rhombohedral RbBiS2 [R-3m, No. 166]
functional: vdW-DF2
ΔEf: -1.08 eV/atom